{"compound": "Cu4 Ni3 Rh1", "space_group": "I4/mmm", "system": "pressurized to 15 GPa", "method": "MACE-MPA-0 (machine-learned potential)", "volume per atom [Å³ per atom]": 11}